crystal; symmetry; system; functional; result
Cl1 S1 Sb1; P2₁/m; -; r2SCAN+D4; ΔH_f -0.60 eV atom⁻¹
Ag1 Ba1 F1 Te1; P4/nmm; -; an independent-particle absorption spectrum (r2SCAN+rVV10, shifted to HSE06's gap); "birefringence (λ = 589 nm) 0.116; 589 nm refractive index 2.65; calculated offset of the absorption edge above E_g 0.05 eV"
As3 Cd2 Li3 Mg1; I4̄m2; -; r2SCAN+rVV10; calculated band gap 1.03 eV
KP8; P2/c; -; HSE06; calculated minimum direct band gap 2.28 eV
demicheleite-(Cl) (BiSCl); Pnma; -; a fit to the RPA's screening (on r2SCAN's bands); inverse range of the dielectric screening 1.23 Å⁻¹
Ba1 Ge1 N1 Ni1; P4/nmm; element: N; a learned potential, harmonic, on a structure that the potential relaxed and DFT didn't; "frequency of the softest zone-centre optic mode with a machine-learning interatomic potential (negative when imaginary) 71 1/cm; highest Γ-point phonon frequency without LO-TO splitting (machine-learning potential) 720 1/cm; minimum phonon frequency over cell-doubling q-points with a machine-learned interatomic potential (negative values denote imaginary frequencies) 41 1/cm; largest imaginary phonon frequency from a machine-learning potential (given as negative, 0 if none) 0 1/cm; highest phonon frequency from a machine-learned interatomic potential 720 1/cm; mean phonon frequency ⟨ω⟩ (MLIP) 206 1/cm"
eta-carbide Mo₃Mn₃C; -; -; r²SCAN; magnetization M 0.41 μ_B/atom
Ga1 O4 P1; Cc; -; r²SCAN; magnetization M 0.00 μ_B/atom
ThCl2; P-3m1; -; r2SCAN, for the best-conducting or the mean polarisation; lowest plasmon energy (best-conducting or mean polarization) 2.53 eV
Sb3 Sn4; Cmmm; -; r2SCAN+rVV10; magnetization M 0.00 μ_B/atom
BaMo3Se3; P63/m; -; r2SCAN+rVV10; mean atomic volume 22.2 Å^3/atom
Fe4 Mg1 Si2 V1; P4/mmm; -; PBEsol; "fully quasi-harmonic average linear thermal expansivity at 300 K using the PBEsol functional 8.9 10⁻⁶/K; proportion of the expansion from γ > 0 modes offset by γ < 0 modes at 300 K in PBEsol 0.0 %"
Mg5Hg4Sb; P4/mmm; -; r2SCAN+rVV10; "volumetric mass density 8.29 g cm⁻³; energy relative to competing phases 77 meV/atom; energy of cohesion 1.70 eV atom⁻¹; DOS(E_F) 0.31 per eV per atom"
Lu2 Pd1 Rh1; Fm3̄m; -; r²SCAN; "r2SCAN electron-phonon resistivity at 300 K in the lowest-resistivity direction 6.79 μΩ·cm; ratio of the largest to the smallest principal resistivity calculated with r2SCAN 1; Ziman resistivity ρ_e-ph at T = 77 K (r²SCAN) 1.42 μΩ·cm; phonon-limited temperature coefficient of resistivity α (r2SCAN, 300 K) 0.344 % per K; τ_Drude (300 K, r2SCAN) 19.6 fs; r2SCAN plasma frequency 6.07 eV"
Cu2 Ga2 S1 Te3; C2; -; r2SCAN+rVV10; mean atomic volume 24.5 Å^3/atom
Heusler ScPd₂In; -; -; isotropic Eliashberg theory in PBEsol; superconducting T_c within the isotropic approximation to Eliashberg theory 0.4 K
Ho2 In1 Li1; Fm3̄m; -; PBEsol, at 300 K with vibrations; PBEsol volume at 300 K including vibrational effects 24.71 Å^3/atom
Mg1 O6 Sn2 Zn1; R3; -; HSE06; ΔH_f -1.85 eV atom⁻¹
Al2 Rb1 Te4 Tl1; I422; -; r2SCAN+rVV10; mean atomic volume 32.1 Å^3/atom
H2 K1 Pd1; Cmcm; -; r²SCAN; "r2SCAN plasma frequency 3.10 eV; ρ(300 K) for 8 nm × 8 nm wire from r2SCAN 30.9 μΩ·cm; Ziman resistivity ρ_e-ph at T = 77 K (r²SCAN) 5.99 μΩ·cm; phonon-limited temperature coefficient of resistivity α (r2SCAN, 300 K) 0.49 % per K; τ_Drude (300 K, r2SCAN) 7.7 fs; ratio of the largest to the smallest principal resistivity 27.91"
Ga2 In1 Se3; C2/m; -; r2SCAN+rVV10 with independent particles and HSE06's gap; "ε_∞ (IPA) 7.31; difference in optical absorption threshold between polarizations 1.31 eV; maximum theoretical power conversion efficiency (PCE) of a solar absorber layer 500 nm thick 25.1 %; abs. coeff. (589 nm) 1.81 per μm"
Mo1 Po1 Te2; Pmm2; -; r2SCAN+rVV10; mean atomic volume 29.4 Å^3/atom
Bi2 Th1; P4/nmm; -; r2SCAN+rVV10; ΔH_f -0.69 eV atom⁻¹
Li2GeWO6; R3; gap: G0W0; the Bethe-Salpeter equation (on r2SCAN's bands); "E_b^BSE (lowest singlet exciton) 0.938 eV; splitting between the lowest singlet and the lowest bright exciton 0.000 meV; energy spacing from the lowest singlet exciton (S_1) to the first nondark one 0.000 meV; total oscillator strength per unit volume of the lowest-energy bright exciton 0.61 per nm³; oscillator strength f of the lowest-energy bright exciton, maximized over light polarization 0.9 per nm³; singlet–triplet energy gap ΔE_ST 347.5 meV"